Computed values

With HSE06 hybrid DFT, we obtain for the (112) surface of Sr₂ZnF₆ (strontium zinc fluoride) [Cmce] (outermost layer F (out of SrF₂), subsurface F and Sr, from the bulk band edges) an ionisation energy of 8.50 eV.

With r²SCAN with HSE06 band edges, we obtain for a Mg-for-Sc substitution (Mg_Sc) in CaFe2O4-type strontium scandate (4c site (0.07, 0.25, 0.39)) an acceptor ionization energy (0/-) of 0.92 eV and a (0/-) acceptor level below the conduction band of 4.23 eV.

Calculations on the (10-14) surface of CaIn2As2 [R-3m] (ending in In over As, from the bulk band edges) with r²SCAN+rVV10 yield a CBM depth below vacuum of 3.19 eV.

With HSE06 hybrid DFT, we obtain for the (110) surface of MgBeSi₂P₄ [I-4] (outermost layer MgSiP₂, subsurface P, from the bulk band edges) a CBM depth below vacuum of 3.62 eV.

With HSE06 hybrid DFT, we obtain for ZrSe₂S [P2₁/m] a computed monolayer band gap of 1.35 eV.

Calculations on the Si–vacancy complex (Si_Hf–V_Hf) in monoclinic hafnium oxide [P2₁/c] with r2SCAN meta-GGA (remark: Si_Hf–v_Hf can rearrange into a lower defect) yield a complex binding energy for (Si_Hf-V_Hf)³⁻ formed from Si_Hf⁰ + V_Hf³⁻ (isolated defects minus complex) of 2.16 eV.

Calculations on a Si-site vacancy (V_Si) in low quartz (silica) with r2SCAN meta-GGA (remark: the host may rearrange around v_Si(-2)) yield a metastable (-/2-) double acceptor level above the valence band of 3.35 eV.

With r²SCAN+rVV10 with HSE06 band edges, we obtain for a La-for-Cd substitution (La_Cd) in wurtzite cadmium selenide [P6₃mc] (optimal growth conditions for forming the defect) (remark: further charges may be stable) a formation energy with the Fermi level at midgap of 0.64 eV.

With r²SCAN+U, we obtain for the (001) surface of TaVO₄ (tantalum vanadium oxide) [P2/c] (outermost layer 2 O, subsurface TaV) a computed surface gap of 1.32 eV.

With r2SCAN meta-GGA, we obtain for the (110) surface of LaRuBN [P4/nmm] (outermost layer LaBN, subsurface Ru) an E_vac − E_F of 2.01 eV.

Calculations on interstitial N (Nᵢ) in Mg₂TaN₃ (magnesium tantalum nitride) [C2/m] with r²SCAN with HSE06 band edges yield a (2+/+) double donor level above the valence band of 0.80 eV, a (2+/+) double donor level below the conduction band of 1.33 eV, a (+/-) transition level above the valence band of 1.35 eV and a (+/-) transition level below the conduction band of 0.78 eV.

With HSE06 hybrid DFT, we obtain for S on F's site in LiSbF6 [R-3] (remark: further charges may be stable) a (3+/2+) triple donor level above the valence band of 2.31 eV, a (3+/2+) triple donor level below the conduction band of 5.45 eV, a (2+/+) double donor level above the valence band of 2.84 eV, a (2+/+) double donor level below the conduction band of 4.92 eV, a (+/0) donor level above the valence band of 3.54 eV and a donor ionization energy (+/0) of 4.22 eV.

With r²SCAN with HSE06 band edges, we obtain for a Na-site vacancy (V_Na) in sodium ditellurite [C2/c] (crystallographic site 8f, atomic coordinates (0.17, 0.01, 0.71)) (remark: further charges may be stable) an acceptor ionization energy (0/-) of 0.84 eV and a (0/-) acceptor level below the conduction band of 3.25 eV.

With r²SCAN+rVV10, we obtain for the (112) surface of ordered Mg₀.₅Cd₀.₅Se [P-4m2] (outermost layer MgCdSe₂, subsurface MgCdSe₂) a displacement of surface selenium atoms away from the middle of the slab of 0.18 Å, a displacement of surface cadmium atoms away from the middle of the slab of -0.48 Å and a displacement of surface magnesium atoms away from the middle of the slab of -0.44 Å.

Calculations on the (104) surface of Sr4Mg3Ag [P4/mmm] (ending in Sr4Mg3Ag over Sr4Mg3Ag) with r2SCAN meta-GGA yield a mean in-plane tensile surface stress of 0.1 N/m.

With r²SCAN with HSE06 band edges, we obtain for a Ta-for-C substitution (Ta_C) in 4H-silicon carbide (Wyckoff site 2a, (x, y, z) = (0, 0, 0.19), atomic chemical potentials minimizing the defect formation energy) a formation energy with the Fermi level at midgap of 9.40 eV.